Computed values

crystal	space group	case	theory	remark	result
bilayer of GaSe-type Ga2SSe (S-Ga-Ga-Se from the bottom) on ZrS2 in AbC AccA stacking	-	stacking listed bottom to top, anions in uppercase, layers strained to a common in-plane lattice constant	rev-vdW-DF2	not checked against measurements	electrostatic potential difference (vacuum above minus vacuum below) 288.9 mV; rigid-layer shear mode frequency 17.1 1/cm; layer-breathing mode (LBM) frequency for rigid layers 34.9 1/cm
fluorine interstitial in the subsurface region of IrSi(011) (Si-terminated)	-	lattice parameters b < a < c, adsorbed F at 5.1 atoms/nm² (4 per cell), the weakest-bound one placed in its lowest-energy site 2.15 to 4.3 Å deep, others left on the surface	BEEF-vdW on rescaled rev-vdW-DF2 geometries	the same calculation in rev-vdW-DF2 missed its lab check on pure metals; a whole plane shifted sideways, so it may depend on the slab's size	relative energy vs. surface F 4.80 eV
tungsten	No. 229	ruthenium atoms randomly occupying tungsten lattice sites, c = 12.0/100 per lattice site, no phonons, direction-averaged	r2SCAN + Kubo-Greenwood on PBEsol geometries	-	electrical resistivity in the T → 0 limit 36.0 micro-ohm cm; specific residual resistivity of the defects ρ$_0$/c 3.0 μΩ cm per % of sites
gaseous Si(allyl)H3	-	name: (allyl)silane	G0W0@ωB97X-D3(BJ)//ωB97X-D3(BJ)	-	electron binding energy of occupied level 7, numbered downward from the highest with degenerate levels taken together 15.0 eV; electron binding energy of occupied level 8, numbered downward from the highest with degenerate levels taken together 16.2 eV; electron binding energy of occupied level 9, numbered downward from the highest with degenerate levels taken together 17.8 eV; electron binding energy of occupied level 10, numbered downward from the highest with degenerate levels taken together 18.9 eV
clean GaAs(110)	-	reaction AlMe3 → AlMe2* + Me* (dissociative adsorption), periodic surface cell, 1.35 nm²	r2SCAN+rVV10	this method missed its lab check on barriers	activation barrier from the adsorbed state 0.25 eV; apparent activation energy (TS relative to the separated reactants) -0.98 eV; ΔE‡_rev 0.33 eV
Hf substituting for Si near the interface between HfO$_2$ and Si(001)	-	0.4 Å into a-HfO$_2$ from interface 2 (lower Si(001)/a-HfO$_2$ interface), site bonded to 2 O and 2 Si	TASK	one site in one model; includes a wider rearrangement of the stack; the same calculation in HSE06 missed its lab check	defect effective U parameter centered on charge state 0 1.29 eV
[Ga(C$_6$H$_5$N$_3$)(H$_2$O)$_5$]^3+ + C$_6$H$_5$N$_3$ <=> [Ga(C$_6$H$_5$N$_3$)$_2$(H$_2$O)$_4$]^3+ + H$_2$O (aqueous)	-	ligand, in any protonation state: benzotriazole	r2SCAN-D4/SMD//B3LYP-D4 with 12 explicit outer waters	the same calculation in ωB97M-V/SMD missed its lab check; the method's mean absolute error on like measurements is 2.9 log units	log stability constant (log₁₀ K) at 25 °C 0.6
amorphous In-Zn mixed oxide with a molar In-to-Zn ratio of 1:3	-	Zn atom (bonded to 5 O at 1.97 to 2.29 Å), defect-free, melt-quenched sample 7	r²SCAN	such values missed their lab check; a learned potential made the glass	C_Q(⁶⁷Zn) -20.9 MHz; EFG asymmetry parameter η 0.57
zirconium nitride	No. 225	Co replacing Zr at the metal-centered coherent twin boundary (cations on the twin plane), (111),	PBEsol on r2SCAN geometries	not checked against measurements; the reference site may not be converged; this method finds another magnetic state	segregation energy at the site closest to the fault plane (negative = bound) -0.126 eV; segregation energy to the near-fault site favored by r2SCAN, though not by this method, with negative values indicating binding 0.007 eV
gas-phase reaction Ru(OH)$_2$Cl$_2$ + H$_2$O → Ru(OH)$_3$Cl + HCl	-	-	CCSD(T)//ωB97X-D3(BJ)	the same calculation in ωB97M-V missed its lab check on transition metals' reaction enthalpies	enthalpy of reaction at 298 K 17.6 kJ mol⁻¹
wurtzite-type Al$_{0.67}$Sc$_{0.33}$N(0001) capacitor with Ta-terminated TaN(111) electrodes at zero bias	-	8 cation planes thick, ordered alloy with zigzag chains of the rarer cation, rock-salt TaN strained to fit the film, abrupt single-domain model, polarized from bottom to top, with one N vacancy in the outermost layer at the bottom interface, one per 55 Å², neutral cell, planes counted from the interface that the polarization points away from	r2SCAN+rVV10	not checked against measurements; the electrode is strained by up to 5.4%; an electrode reconstructed	PDOS of cation plane 1 at the Fermi level 0.043 per eV per cation; PDOS of cation plane 2 at the Fermi level 0.0047 per eV per cation; PDOS of cation plane 3 at the Fermi level 0.00065 per eV per cation; PDOS of cation plane 4 at the Fermi level 0.00011 per eV per cation; PDOS of cation plane 5 at the Fermi level 0.00015 per eV per cation; PDOS of cation plane 6 at the Fermi level 0.0014 per eV per cation
wurtzite gallium nitride	No. 186	point defect Ir$_\text{Ga}$, charge 0, spin 1, about Cs symmetry, nucleus: Ga with 4 N at 1.93 to 1.96 Å, 3.2 Å from the atom with the most spin	HSE	-	C$_Q$(⁶⁹Ga) 3.78 MHz; EFG asymmetry parameter η 0.21; Voronoi atomic spin population ρ 0.003 electrons; s contribution to the site's PAW-sphere spin magnetisation -0.001 electrons; site-projected net spin of p character (PAW sphere) -0.001 electrons; d contribution to the site's PAW-sphere spin magnetisation 0.003 electrons
surface-fluorinated β-Ga$_2$O$_3$(010), 11.6 F nm⁻²	-	ligand transfer F* + SiH4 → H* + SiH3F, which hands H to a top Ga atom (originally bonded to 3 F and 2 O), 1.37 nm^2 surface supercell	ωB97M-V//r2SCAN+rVV10	not checked against measurements; the surface is metastable, as it has a lower form	adsorption energy before reaction (negative if bound) -0.59 eV; E$_{rxn}$, isolated reactants to isolated products -0.23 eV; energy of the adsorbed products relative to the separated reactants, before desorption -1.08 eV; energy change on desorption of the gaseous product 0.85 eV
bare Si(100) p(2×2) surface with tilted dimers	-	C atom (bonded to 3 H and C; one of 4 alike) of intact adsorbed SiH2(NEt2)2, adsorbed at an areal density of 0.42/nm²	PBEsol ΔSCF on r2SCAN+rVV10 geometries	not checked against measurements; partly dissociated, with a bond stretched by over 18%; at best metastable, as a reacted form is lower	C 1s CLS referenced to C bonded to 3 H and C in the free SiH2(NEt2)2 molecule -0.21 eV
XeF2 adsorbed on bare Pd(111)	-	coverage 0.95 per nm², intact	r2SCAN+rVV10	this method missed its lab check; at best metastable, as a reacted form is lower in r2SCAN+rVV10	adsorption energy (negative if bound) -0.52 eV
HfHCpCl2 adsorbed on Hf/N-terminated HfN(100)	-	-	rev-vdW-DF2	-	r$_{max}$(Hf–Cl), adsorbate-internal bonds 2.63 Å; intra-adsorbate Hf–H bond length 1.96 Å
zinc-blende ZnS	-	point defect Cu$_\text{Zn}$	HSE	-	minimum Cu–S interatomic distance in charge state 0 2.28 Å; Cu displacement from the ideal lattice site, charge state 0 0.01 Å; minimum Cu–S interatomic distance in charge state -1 2.30 Å; Cu displacement from the ideal lattice site, charge state -1 0.01 Å
gas-phase dissociation NiCpF → NiCp + F	-	-	CCSD(T)//ωB97X-D3(BJ)	not checked against measurements	bond dissociation energy at 0 K 5.24 eV
B3-type AlN with cation-site occupancies of 4.17% Sr and 4.17% Hf	-	fully relaxed, single Al$_{44}$Sr$_2$Hf$_2$N$_{48}$ SQS	GGA-PBEsol	not checked against measurements	a 4.445 Å
amorphous Ta$_2$O$_5$ surface at a coverage of 4.7 OH per nm²	-	Al atom (in C2H5Al; bonded to C, and to 3 O of the surface) of the adsorbed product of the step O-H* + O-AlEt2* → (O)2AlEt* + C2H6 (earlier: AlEt3 monomer binds at O-H and loses Et as C2H6), adsorbed at an areal density of 0.79/nm²	r2SCAN on r2SCAN+rVV10 geometries	one small patch, and a learned potential made the glass; the surface is metastable, as it has a lower form; the product may have lower forms	ground-state QTAIM charge of Al 2.40 e; Bader charge on Al in the core-hole state, including the charge of the hole 2.70 e; adsorbate's uptake of Bader electrons in response to core ionisation (overstates the charge transfer) 0.38
InAlP2 (P-4m2) with Zn on 12.5% of the Al sites (1.4×10²¹ cm⁻³)	-	ordered alloy, periodic array of neutral dopants, at the undoped r2SCAN lattice, no spin-orbit coupling	TASK on r2SCAN geometries	the same calculation in HSE06 missed its lab check	conductivity effective mass of the undoped host with the same number of holes in the rigid-band model 0.676 m₀; unscreened plasma frequency ħω_p (rigid-band model of the undoped host, same hole density) 1.67 eV
hydrogen interstitial (H_i) in the vicinity of the bixbyite In$_2$O$_3$(001)–amorphous Al$_2$O$_3$ interface	-	1.2 Å into the amorphous Al2O3 from interface 1, bonded to 1 O at charge +1, bonded to 2 In at charge -1, Fermi level at the VBM of bixbyite In2O3, against H2 molecules	HSE	one site in one model; its depth differs with its charge; not checked against measurements	defect formation energy E$_f$ for q = -1 4.18 eV
reactant adduct in the vapor-phase ligand-exchange step IrHF$_5$ + AlH$_3$ → IrH$_2$F$_4$ + AlH$_2$F	-	quartet state	ωB97X-D3(BJ)	-	separation of the aluminum and fluorine atoms between which the reaction forms a bond 1.78 Å; Al–F Mayer BO (bond made in the reaction) 0.72
initially bare hexagonal La2O3(0001), after adsorbing 1.7 HCl per nm²	-	reaction HCl(g) → HCl(surface, split or whole), 1.20 nm² cell	HSE06//r2SCAN+rVV10	not checked against measurements	average ΔE of reaction over the coverage range from zero to the present coverage -1.93 eV; mean energy change of the reaction on going from 0.8 nm⁻² to this coverage -2.05 eV